DFT results

Task: estimate the DFT-HSE06 result for S substituting for N (SN) (site 6 of 6) in HfTa3N6 (space group No. 11) (1 of 24 replaced).
Answer: N(E) within ~0.4 eV of E_F 0.176 states/eV per atom

Q: What does BLYP give for a neutral Cu-on-Au antisite defect (CuAu) (next to 1 Cu, 1 Ni and 6 Sn) in Ni2Au3CuSn6 (space group No. 164) (36 atoms/cell)?
A: The N(E) within ~0.4 eV of E_F is 0.412 states/eV per atom.

Q: What does DFT-PBEsol give for In2Bi2S2SeTe3 (space group No. 44) (remark: doubtful: it relaxed to a cell whose proportions differ from the given one's by over 8%)?
A: The N(E) within ~0.4 eV of E_F is 0.474 states/eV per atom and the energy of mixing ΔE_mix (reference states: In4S2SeTe3 and Bi4S2SeTe3, both in space group Imm2) is 12.42 meV atom⁻¹.

Task: estimate the DFT-r2SCAN result for Nb4GaC2 (space group No. 166).
Answer: N(E) within ~0.4 eV of E_F 0.425 states/eV per atom

Task: estimate the optPBE-vdW result for Co3Ni (space group No. 187).
Answer: N(E) within ~0.4 eV of E_F 1.061 states/eV per atom, spin polarization ratio near the Fermi energy -54.95 % and highest spin moment of any atom 1.553 μ_B

Task: estimate the DFT-HSE06 result for W substituting for Ti (WTi) (4-fold site) in Ti8C4N (space group No. 166) (1 of 16 replaced).
Answer: N(E) within ~0.4 eV of E_F 0.348 states/eV per atom

Q: What does BEEF-vdW give for PdFeCu3Ni2 (space group No. 1)?
A: The N(E) within ~0.4 eV of E_F is 0.774 states/eV per atom, the spin polarization ratio near the Fermi energy is -50.05 % and the highest spin moment of any atom is 2.886 μ_B.

Task: estimate the vdW-DF3-opt1 result for VRuNiGa (space group I-4m2).
Answer: N(E) within ~0.4 eV of E_F 0.755 states/eV per atom